Computed values

Task: estimate the CCSD(T)//PBE0-D3(BJ) result for the gas-phase reaction GaH2(NMe2) → GaH3 + MeN=CH2 (remark: not checked against measurements).
Answer: reaction enthalpy ΔH<sub>r</sub> at T = 298 K 149.0 kJ mol⁻¹

Task: estimate the HSE result for a Si-on-N substitution (Si<sub>N</sub>) in alpha-gallium nitride (lowest-energy structure taken separately for each charge) (remark: not checked against measurements).
Answer: (0/-1) acceptor level above the valence band 1.81 eV, pressure derivative of the (0/-1) level position above the valence-band maximum 8 meV/GPa and pressure coefficient of E<sub>C</sub> − ε(0/-1) 30 meV/GPa
Experiment gives GaN (wurtzite, P63mc) a defect level above the valence band of 0.19 eV (for Si, deep acceptor, N site).

Q: What does r²SCAN+rVV10 give for bare In0.5Ga0.5As(110) (remark: the alloy is an ordered stand-in; a thin slab's edges, which may be those of its other face)?
A: The absolute VBM position (vacuum level = 0) is -5.14 eV and the CBM vs. vacuum is -4.00 eV.

Task: estimate the PBE0-D3(BJ)//ωB97X-D3(BJ) result for the gas-phase ion-pair formation e⁻ + ZrCl(NMe2)2 → ZrCl(NMe2)⁺ + NMe2⁻ + e⁻ (remark: not checked against measurements).
Answer: 0 K thermochemical limit for the reaction 9.69 eV

Task: estimate the r²SCAN-D4/SMD//B3LYP-D4 with no outer waters result for the aqueous conversion of [Ni(C4H5NO4)(H2O)3] (octahedral, triplet, ligand bound by 1 amine N and 2 carboxyl O) to [Ni(C4H5NO4)(H2O)4] (octahedral, triplet, ligand bound by 1 amine N and 1 carboxyl O) (balanced by liquid water; ligand, in any protonation state: L-aspartate) (remark: not checked against measurements).
Answer: change in standard Gibbs free energy at 25 °C 22.5 kJ mol⁻¹

Q: What does RPBE//rev-vdW-DF2 give for the reaction acac* → CH3C(O)CHC(CH2)O* + H* on Ni/Si-terminated NiSi(010) (axes b < a < c) (acac: acetylacetonate)?
A: The E<sub>a</sub> from the adsorbed reactant is 1.28 eV.

Task: estimate the HSE06 on r²SCAN geometries result for an O atom (bonded to 2 In and 1 Ga; 3.48 Å from the defect) at an O vacancy holding one H (charge +1; as H on metal; the missing O was bonded to 2 In and 1 Ga; nearest metals Ga at 1.8 Å, In at 2.3 Å, In at 2.7 Å, Zn at 3.2 Å and In at 3.5 Å) in amorphous InGaZnO4 of low density (4.75 g/cm³) (remark: such values missed their lab check; a learned potential made the glass).
Answer: NQCC C_Q for ¹⁷O 4.95 MHz

Q: What does HISS give for one N atom replacing one O atom in amorphous In-Ga-Zn oxide (In:Ga:Zn atomic ratio 4:1:1) (site: O, original bonds: O–Ga 1.85 Å, O–Ga 1.87 Å, O–In 2.13 Å) (remark: a learned potential made the glass; not checked against measurements, and a related check on crystals missed; a single hole may be bound too weakly; one site in one model)?
A: The effective two-electron correlation energy (U_eff) is 1.32 eV.

Task: estimate the ωB97M-V/SMD//B3LYP-D4 result for the aqueous cleavage of the Ta-N bond of TaO(OH)2-NHTaO(OH)2 (a cluster model of the oxidised surface of a nitride of Ta) by HF2⁻ (3 further explicit waters, etchant at 1 mol/L, a path on which the metal first binds the new group) (remark: this method missed its lab check; the metal has fewer neighbors than in many solids, so may react far more easily than its film; the metal may hold too few waters; ωB97M-V's barriers on metals are below measured ones; forms with a further bridge, which can be much lower, were left out).
Answer: free energy of activation ΔG<sub>act</sub> (25 °C, max. rise from reactants or any prior minimum) 53.3 kJ mol⁻¹ and common logarithm of the transition-state theory (TST) rate per bond per second in 1 molar etchant at 25 °C 3.4

Task: estimate the PBEsol ΔSCF on HSE06 geometries result for an O atom (bonded to 2 Si at 1.61 to 1.64 Å with an angle of 161°; 3.1 Å from the defect's centre; 0.7 Å into the amorphous SiO2 from the interface) at a Si dangling bond (backed by three Si, a centre of the Pb family) (charge 0; spin moment 1 μB; 0.8 Å into the Si from the interface) in a stack of nitrogen-containing SiO<sub>2</sub> on the (110) surface of silicon (remark: atoms' shifts narrowly missed their lab check; one small model of the interface; the mean of any spin-split line).
Answer: O 1s chemical shift relative to the same atom in the absence of the defect -0.02 eV

Task: estimate the DFT-LDA result for a parallel bilayer of BN in Ab Ab stacking (vertical pressure P<sub>z</sub> = 2 GPa, site labels in bottom-up order, uppercase anions) (remark: not checked against measurements).
Answer: energy (enthalpy) relative to Ab Bc stacking 47.71 meV per unit cell and interlayer distance between facing atomic planes 3.361 Å

Q: What does ωB97X-D3(BJ) give for gaseous B(CF3)⁺ (doublet, cation of: (trifluoromethyl)boron)?
A: The B partial atomic charge (Hirshfeld) is 0.70 e, the Hirshfeld (stockholder) charge of the trifluoromethyl moiety is 0.30 e, the Hirshfeld spin population on the B atom is 0.73 and the Hirshfeld spin population on the CF3 ligand is 0.27.

Task: estimate the r²SCAN+rVV10 result for a freestanding HfO<sub>2</sub> membrane with (100) faces and 8 cation layers, derived from the tetragonal P42/nmc polymorph (planes indexed using lattice constants 3.6, 3.6, 5.2 Å, after adsorption of 3 HF on each face of the 37 Å² cell) (remark: not checked against measurements; it may have no barrier to the lower form; only metastable).
Answer: mean cation Bader charge Q<sub>B</sub> in cation layer 1 from the surface, averaged over the upper and lower faces 2.69 e, mean cation Bader charge Q<sub>B</sub> in cation layer 2 from the surface, averaged over the upper and lower faces 2.68 e, mean cation Bader charge Q<sub>B</sub> in cation layer 3 from the surface, averaged over the upper and lower faces 2.67 e and mean cation Bader charge Q<sub>B</sub> in cation layer 4 from the surface, averaged over the upper and lower faces 2.67 e

Q: What does r²SCAN give for an O atom (bonded to 3 In and 1 Zn; 3.32 Å from the defect) at an O vacancy (charge +2; the missing O was bonded to 2 In, 1 Ga and 1 Zn; nearest metals Zn at 2.0 Å, In at 2.2 Å, Ga at 2.3 Å, In at 2.6 Å and Zn at 3.1 Å) in amorphous InGaZnO_x (In/Ga/Zn molar ratio 4/2/3) (remark: not checked against measurements; a learned potential made the glass; without the cell's charged background, about 0.2 eV higher per unit of positive charge; with the core hole its sign may differ)?
A: The O 1s binding energy shift without final-state effects, relative to the O average in the defect-free film is -0.30 eV and the initial-state O 1s core-level binding energy shift relative to the same atom in the defect-free structure is -0.14 eV.

Q: What does r²SCAN+rVV10 give for an unsupported 5-cation-layer Hf<sub>0.5</sub>Zr<sub>0.5</sub>O<sub>2</sub> (111) slab cleaved from the monoclinic P21/c phase (6 H<sub>2</sub>O adsorbed on each side of the slab per 49 Å² cell, alternating Hf and Zr cation planes) (remark: not checked against measurements; some molecules are loosely bound and turn easily; sensitive to the arrangement of H)?
A: The ⟨M–O⟩ bond length of 3-coordinated O at the lower-vacuum-level termination is 2.11 Å, the average Bader charge of 3-fold cation-coordinated oxygen at the lower-vacuum-level surface is -1.31 e, the ⟨M–O⟩ bond length of 4-coordinated O at the lower-vacuum-level termination is 2.18 Å, the average Bader charge of 4-fold cation-coordinated oxygen at the lower-vacuum-level surface is -1.35 e, the ⟨d(OH–cation)⟩ for OH bound to 1 cation (lower-vacuum-level surface) is 2.19 Å and the mean Bader charge on OH coordinated to 1 cation on the lower-vacuum-level side is -0.70 e.

Task: estimate the scalar-relativistic r²SCAN result for an isolated pair of neutral Cu and Rh atoms (lowest electronic state found, spin-unrestricted) (remark: spin-contaminated, so the true ground state's may differ).
Answer: number of unpaired electrons (n<sub>α</sub> − n<sub>β</sub>) at r = 0.5 Å 0.00